First-principles data

* SbNiSe3 in C2/m, at 4.5 GPa: r²SCAN+rVV10 electronic DOS in a window of about ±0.2 eV centered on the Fermi energy 0.457 states/eV per atom